DFT results

zirconium tin selenide (ZrSn$_3$Se$_8$) (P2/m), 2D sheet, 2 monolayers by r2SCAN+D3(BJ) (remark: doubtful: the cell may not be fully relaxed) -> valence band maximum below the vacuum level 6.36 eV
magnesium lanthanum silicide (Mg$_2$LaSi$_2$) (I4/mmm), As-for-Si substitution, x_As = 6.25% by r²SCAN -> lattice constant a 4.337 angstrom, length of lattice vector c 11.51 angstrom, avg. dopant–NN distance 2.597 angstrom, ΔV$_{atom}$/V$_{atom}$ 0.145 %
ordered Sc$_{1.5}$Al$_{0.5}$N (P6$_3$/mmc), B-for-N substitution, 1 out of 16 by r2SCAN+rVV10 -> mean density of states in a window of roughly ±0.4 eV centred on E$_F$ 0.351 states/eV per atom
barium niobium oxide (Ba$_3$Nb$_4$O$_{12}$) (Im$\bar{3}$m), neutral Ba on the Nb site, 38-atom host supercell by GGA-PBEsol -> mean density of states in a window of roughly ±0.4 eV centred on E$_F$ 0.076 states/eV per atom